First-principles data

compound & space group & case & functional & remark & result \\
\hline
amorphous In-Ga-Zn-O (In:Ga:Zn = 3:2:1) & - & O atom (neighbours Ga at 1.87 Å (which has 5 O), In at 2.22 Å (6 O), In at 2.24 Å (5 O), In at 2.28 Å (5 O); 2.54 Å from the defect) at interstitial H (charge -1; as H on metal; nearest metals In at 1.8 Å, Ga at 2.4 Å, Ga at 2.9 Å, In at 2.9 Å and Zn at 3.0 Å) & HSE06 ΔSCF on r2SCAN geometries & not checked against measurements; a learned potential made the glass; usually not the lowest form at this charge; without the cell's charged background, about 0.2 eV higher per unit of positive charge & EB(O 1s) − ⟨EB(O 1s, defect-free film)⟩ 0.20 eV \\
InAs(110) (clean surface) & - & N atom (in C2H6N; bonded to 2 C, and to In of the surface) of the adsorbed product of the step SiMe3(NMe2) → SiMe3* + NMe2*, surface coverage 0.64 nm⁻² & r2SCAN+rVV10 & the product may have lower forms & shortest N–C bond length 1.44 Å; d_max(N–C) 1.45 Å; distance from adsorbate N to the bonded surface In atom 2.08 Å; z − z(top heavy atom of the adsorbate-free surface) 1.7 Å \\
gas-phase dissociative electron attachment e⁻ + nacnac → CH3NCCHC(CH3)NCH3 + CH3⁻ & - & parent molecule: the neutral radical of the N,N'-dimethyl-2,4-pentanediiminato ligand & CCSD(T)//ωB97X-D3(BJ) & not checked against measurements & thermodynamic threshold energy at 0 K 1.62 eV \\
cubic MgSe8Zn7 & F-43m & Bi_Se, ordered alloy, 16e site, 4 Zn neighbours at a mean 2.47 Å & r2SCAN with HSE06 band edges & such peaks were too low in GaN; this method missed its lab check on levels & Eem (radiative h⁺ capture, initial charge -1) 1.02 eV \\
O3(ads) → O2(ads) + O(ads) on Ru(10-15) at an O precoverage of 8.9 nm⁻² & - & A = 1.35 nm² & optB88-vdW//rev-vdW-DF2 & not checked against measurements; an adsorbed state may be short-lived; it may split as it lands; the layer rearranges into a higher form than its reference, and a lower one may exist; the search may have missed a lower arrangement of the layer & ΔE of reaction with adsorbates at infinite separation -2.37 eV \\
diamond (C) & - & N_C-Al_C pair, minimum-energy configuration at every charge state & HSE & - & charge-state -1 relaxation volume, Fermi level pinned to the valence band edge 11.3 Å3; relaxation volume at charge -1, Fermi level at the bottom of the conduction band 10.4 Å3; lowest (most negative or least positive) strain derivative of the formation energy among defect orientations, (001) biaxial tension, charge state -1, Fermi level at the valence band maximum -642 meV/%; biaxial strain coefficient of the defect formation energy ((001) plane, tensile positive), highest value over all orientations, charge state -1, Fermi energy at the valence-band edge -462 meV/%; strain sensitivity of the defect formation energy under [110] uniaxial tensile stress, signed minimum over orientations (q = -1, Fermi level at VBM) -397 meV/%; max ∂E_form/∂ε for [110] uniaxial stress, tension positive, maximum taken over orientations, charge state q = -1, εF = VBM -218 meV/% \\
amorphous In-Zn mixed oxide with a molar In-to-Zn ratio of 2:1 & - & O atom (bonded to 1 In and 2 Zn; 2.92 Å from the defect) at interstitial H (charge +1; as a hydroxyl; nearest metals Zn at 2.5 Å, In at 2.6 Å, In at 2.6 Å, Zn at 2.7 Å and In at 2.8 Å) & r²SCAN & such values missed their lab check; a learned potential made the glass & ¹⁷O QCC (C_Q) 3.94 MHz; EFG asymmetry parameter η 0.66 \\
cubic Ir & Fm-3m & decohesion at a (111) layer of lithium atoms substituting for iridium, 1 Li per 4 primitive in-plane unit cells (planar density 3.91 × 10¹⁴ cm⁻²), electrically neutral cell, fracture plane between layers initially 2.22 Å apart & PBEsol on rescaled r2SCAN geometries & not checked against measurements & rigid ΔW_sep per Li atom (doped minus pure crystal) 0.07 eV; maximum traction under rigid separation (estimated at the r2SCAN peak-traction opening) 42.3 GPa; relative change in cohesive strength vs. the pure crystal (estimated at the r2SCAN peak-stress separation) -5.4 % \\
aqueous cleavage of the Si-O bond of Si(NH2)3-OSiH3 (a cluster model of silicon oxynitride) by HO2⁻ (keeping its O-O bond) & - & associative alternative to the lowest reaction path identified, at 1 M etchant with 3 more explicit waters & ωB97M-V/C-PCM//B3LYP-D4 & this method missed its lab check & activation free energy at 25 °C (largest rise from the reactants or any earlier minimum) 59.9 kJ mol⁻¹ \\
wurtzite AlN & P63mc & Li_Al-B_Al pair, charge -1, spin 1/2, about C1 symmetry, nucleus: N with 1 B at 1.67 Å and 3 Al at 1.93 to 1.94 Å, 2.5 Å from the atom with the most spin & HSE & - & smallest-magnitude principal value of the ¹⁴N hyperfine tensor 10.2 MHz; ¹⁴N A-tensor eigenvalue of intermediate magnitude 10.2 MHz; ¹⁴N hyperfine A-tensor eigenvalue with the largest absolute value 24.5 MHz; core spin-polarisation contribution to the ¹⁴N Fermi contact term -4.47 MHz \\
α-cristobalite SiO2(101) with 4.9 single silanols per nm² & - & reaction O-BMe2* + O3 → O-BMe(OOOMe)* (oxidant's insertion; following O-H* + BMe3 → O-BMe2* + CH4; the grafted B is bonded to one O of the surface), 1.63 nm² cell & rev-vdW-DF2//r2SCAN+rVV10 & not checked against measurements; other bonds change too & overall reaction energy, from the separated reactants to the product -3.01 eV \\
gaseous PH2(hmds) & - & name: (bis(trimethylsilyl)amino)phosphine & B2GP-PLYP-D3(BJ)//ωB97X-D3(BJ) & not checked against measurements & vertical ionization potential 8.84 eV; adiabatic ionization energy (AIE) 7.43 eV \\
amorphous In-Ga-Zn-O (In:Ga:Zn = 2:1:2) & - & Zn atom (bonded to 4 O; 3.81 Å from the defect) at interstitial H (charge -1; as a hydroxyl; nearest metals Zn at 2.6 Å, In at 2.6 Å, In at 2.9 Å, In at 2.9 Å and In at 3.0 Å) & HSE06 on r2SCAN geometries & such values missed their lab check; a learned potential made the glass; it may ionize in a larger cell; metals trap two of the electrons, and in HSE06 such forms are almost never as stable as charge +1 & ⁶⁷Zn C_Q -24.4 MHz \\
gaseous InCl(OH)2 & - & name: chlorodihydroxoindium & binary-encounter-Bethe (BEB) theory on G0W0 levels//ωB97X-D3(BJ) & not checked against measurements & total electron impact ionisation cross-section at 12 eV 0.0613 Å²; total electron impact ionisation cross-section at 15 eV 1.30 Å²; total electron impact ionisation cross-section at 20 eV 3.62 Å²; total electron impact ionisation cross-section at 30 eV 6.91 Å²; total electron impact ionisation cross-section at 50 eV 10.2 Å²; total electron impact ionisation cross-section at 70 eV 11.1 Å² \\
diamond-cubic Ge & Fd-3m & C on Ge's site next to N on Ge's site, in its lowest form at each charge & DD-r2SCAN & - & charge-state transition level (-/2-) referenced to the VBM 0.43 eV; pressure coefficient of ε(-1/-2) − EV 147 meV/GPa; linear pressure coefficient of E_CBM − ε(-1/-2) -98 meV/GPa \\
gaseous Te(OEt)2 & - & name: diethoxotellurium & binary-encounter-Bethe (BEB) theory on G0W0 levels//ωB97X-D3(BJ) & not checked against measurements & Maxwellian EII rate coefficient at kT_e = 2 eV 8.1e-16 m³/s; Maxwellian EII rate coefficient at kT_e = 3 eV 5.3e-15 m³/s; Maxwellian EII rate coefficient at kT_e = 5 eV 3.1e-14 m³/s; Maxwellian EII rate coefficient at kT_e = 10 eV 1.5e-13 m³/s \\
(01-12) CrF3 at the fivefold site & - & top Cr atom (originally bonded to 5 F) carrying 2 CH3 (the surface has 2 F fewer), cell area 1.27 nm² & r2SCAN+rVV10 & a state may be metastable & QTAIM charge of the Cr atom 1.76 e; Q_Bader(ligands, total) -0.64 e; Δz(Cr), outward positive 0.37 Å; length of the shortest bond between Cr and a surface atom 1.91 Å; Nb(Cr–surface), remaining 4 \\
Ruddlesden-Popper Sr4Sn3O10 & - & stress-free, space group P21/c, the ideal Ruddlesden-Popper cell's axes a ≤ b & GGA-PBEsol & the same calculation in r2SCAN+rVV10 missed its lab check; the Ruddlesden-Popper cell can't hold tilts that may lower it & frequency of the soft mode polarized along a 227 cm-1; soft-mode frequency ωs in the b direction 227 cm-1; soft phonon frequency for polarization along c 151 cm-1; ratio of the soft-mode dielectric strength to the ionic permittivity along a 0.10; ratio of the soft-mode dielectric strength to the ionic permittivity along b 0.10; soft-mode fraction of the ionic dielectric constant along c 0.22 \\
near-interfacial O_i defect in an a-HfO2/a-InGaZnO4 stack & - & host a-InGaZnO4, depth from interface 2: 4.5 Å, bonded neighbors: 2 O at q = +2, 1 In and 2 Zn at q = -2 & HISS & one site in one model; the glass itself may hold the carrier; not converged with the cell's size; the same calculation in HSE06 missed its lab check & (+2/+1) charge transition level above the VBM of amorphous InGaZnO4 0.93 eV \\
cubic CHf & Fm-3m & vacancy-mediated Nb diffusion, Hf-site substitutional–vacancy pair, vacancy also on the Hf site & optB86b-vdW on r2SCAN geometries & the same calculation in r2SCAN missed its lab check & extrinsic diffusion activation energy (fixed vacancy concentration) 5.92 eV \\
the reactant complex of the gas-phase insertion RuF5 + SiF2 → Ru(SiF3)F4 & - & quartet & ωB97X-D3(BJ) & - & S − S(separated reactants) at 298 K and 1 bar -139.4 J/(mol K); sum of Hirshfeld atomic charges Σq over the fragment from reactant 1 -0.26 e; net spin population (α − β) on the first reactant moiety 2.07 \\
orthorhombic Pca2_1 Hf0.5Zr0.5O2 with Al and Gd on 6.25% and 6.25% of the cation sites and compensating V_O on 3.12% of the O sites & - & stress-free, single Hf14Zr14Al2Gd2O62 special quasirandom structure, collective polarization reversal through the Pbcm intermediate with oxygen crossing the cation planes & HSE06 on r2SCAN+rVV10 geometries & not checked against measurements & ΔEsw (switching barrier) 179.1 meV per formula unit \\
oxygen interstitial near the interface between monoclinic HfO2(001) and amorphous SiO2 & - & 2.2 Å into the monoclinic HfO2 from interface 1, bonded to 2 Hf + 1 O at charge +2, bonded to 2 Hf + 1 Si at charge -2 & HSE & one site in one model; not converged with the cell's size; its depth differs with its charge; this method missed its lab check; includes rebonding & VBM-referenced vertical level of monoclinic HfO2, charge +2 to +1 3.29 eV; reorganization energy in the final charge state, q = +2 → +1 2.14 eV; offset ΔQ of the potential energy minima in the configuration coordinate diagram, +2/+1 5.0 amu^½ Å \\
amorphous In-Ga-Zn oxide (In:Ga:Zn = 3:1:1) & - & O atom (neighbours Zn at 1.90 Å (which has 4 O), In at 2.09 Å (3 O), In at 2.19 Å (6 O); 3.41 Å from the defect) at an O vacancy with one H 3.6 Å away (charge -1; as H on metal; the missing O was bonded to 3 In; the metals nearest to the vacant site are Ga at 1.7 Å, In at 1.7 Å, In at 2.3 Å, In at 3.1 Å and In at 3.1 Å) & r²SCAN & not checked against measurements; a learned potential made the glass; it may ionize in a larger cell; metals trap two of the electrons, and in HSE06 such forms are almost never as stable as charge +1; without the cell's charged background, about 0.2 eV higher per unit of positive charge; with the core hole its sign may differ & O 1s BE shift (initial state only) vs. mean O BE of the defect-free film -0.54 eV; initial-state O 1s core-level shift (CLS) from the same atom's binding energy in the pristine structure -0.34 eV \\
HfO4Zr & Pc & Fe_Hf, polar orthorhombic phase, Hf and Zr in alternate (001) planes, charge +1, spin 5/2, about C1 symmetry, nucleus: Fe with 6 O at 1.86 to 2.16 Å, part of the defect and with the most spin & HSE & a lower, rearranged state exists & integrated spin magnetization in the atom's Voronoi volume 3.689 electrons; Ns↑ − Ns↓ in the atom's PAW sphere 0.021 electrons; p-projected spin magnetization within the atom's PAW sphere 0.027 electrons; d-projected spin magnetization within the atom's PAW sphere 3.606 electrons \\
clean Rh(111) & - & C atom (in CO; bonded to O, and to 3 Rh of the surface; one of 2 alike) of the adsorbed product of the step Co(C5H5)(CO)* → Co(C5H5)* + CO* (earlier: CoCp(CO)2 dissociates at its bond to CO), surface coverage 1.01 nm⁻² & PBEsol ΔSCF on r2SCAN+rVV10 geometries & its lab check passed, but had no case like this; may be in another magnetic state; the product may have lower forms & C 1s binding energy (referenced to the Fermi level, calibrated to one measured line) 285.42 eV \\
zircon-type O4SiZr & - & V_O-N_O pair, charge -1, atom: O with 1 Si at 1.64 Å and 2 Zr at 2.10 to 2.31 Å, 2.5 Å from the defect & HSE06 ΔSCF on r2SCAN geometries & such values missed their lab check & O 1s XPS chemical shift relative to the defect-free host -0.63 eV \\
ferroelectric orthorhombic HfO2 & - & F_O-Al_Hf pair, charge +1, spin 1/2, on the O site with 3 Hf at a mean 2.10 Å, about C1 symmetry, nucleus: Al with 5 O at 1.88 to 1.98 Å, part of the defect, 1.89 Å from the atom with the most spin & DD-PBE0 on HSE06 geometries & a lower, rearranged state exists; the electron may be partly the host's own & aluminum-27 nuclear quadrupole coupling eQV_zz/h 11.1 MHz; integrated spin magnetization in the atom's Voronoi volume -0.011 electrons \\
a shorted capacitor of polar (Pca21) Hf0.5Zr0.5O2 (111) between Ru(0001) electrodes & - & 6 cation planes thick, ordered alloy, hcp Ru strained to fit the film, abrupt single-domain model, polarization counted from cubic fluorite, with Ta in place of the metal of the electrode's first plane at its top interface, polarized toward the top interface & PBEsol with a finer k-mesh on r2SCAN+rVV10 geometries & the same calculation in HSE06 missed its lab check; the film became distorted at an interface & n-type Schottky barrier with polarisation pointing away from the interface 1.49 eV; electron Schottky barrier height with polarization pointing toward the interface 1.03 eV; hole Schottky barrier height with polarization pointing away from the interface 2.52 eV; EF − EV at the interface that the polarisation points towards 2.99 eV \\
CoCp2 adsorbed on Si(100)-(2×1), with one NH2 and one H on each dimer, and every NH2 on the same side of the row & - & non-dissociative adsorption, θ = 0.85 nm⁻² & r2SCAN+rVV10 & - & Bader net charge on the adsorbed molecule or its fragments 0.02 e; E_vac(after adsorption) − E_vac(before adsorption) -0.42 eV; magnitude of the net Hirshfeld spin moment on the adsorbate 0.97 μB \\
orthorhombic Si2Zr & Cmcm & vacancy-mediated Sn diffusion, Si-site substitution with a V_Si partner, c < a < b setting & r²SCAN & not checked against measurements; activation energies built on it missed their lab check & in-plane migration barrier, (010) plane 1.08 eV; upper-bound activation energy for migration in three dimensions 2.48 eV; peak energy of the highest impurity–vacancy exchange step, measured from the most strongly bound impurity–vacancy pair 0.64 eV \\
reaction AlH3(N(CH3)3)* → AlH2(N(CH3)3)* + H* on Al/Ni-terminated NiAl(110) precovered with 3.0 (EtCp) per nm² & - & A = 1.64 nm² & harmonic transition-state theory on r2SCAN+rVV10//rev-vdW-DF2 & the same calculation in rev-vdW-DF2 missed its lab check on clean surfaces' barriers; any barrier to entering the layer is left out; may be too fast, as any rise to the separated fragments isn't counted & log10 of the reactive sticking probability at 300 °C, assuming no blocking by the layer 0.0 \\